Within r2SCAN meta-GGA, CeMn4Al8 (space group I4/mmm, #139) is found to have a compression modulus of 87 GPa.
Within r2SCAN meta-GGA, SrCrNiP2 (space group I-4m2) is found to have a compression modulus of 79 GPa.
MgPd5Cu2 (space group I4/mmm, #139) was studied in r2SCAN meta-GGA, where its compression modulus equals 159 GPa.
TaNbFe (space group Ima2) was studied in r2SCAN meta-GGA, where its compression modulus equals 194 GPa.